r2SCAN meta-GGA run on Cd2CuP2O8 (P-1), (001) slab, 13.0 Å thick film finished: conduction band minimum below the vacuum level = 4.92 eV
DFT (PBEsol) run on HgZn3Te4 (Cm), (010) surface, 8.7 Å film finished: conduction band minimum below the vacuum level = 3.72 eV
HSE06 hybrid DFT run on InCrO3 (R-3), (10-11) slab, 8.6 Å thick film finished: conduction band minimum below the vacuum level = 4.21 eV
r2SCAN meta-GGA run on La2NiTiO6 (R-3), (11-20) slab, 8.3 Å thick film (remark: not the ground state) finished: conduction band minimum below the vacuum level = 3.48 eV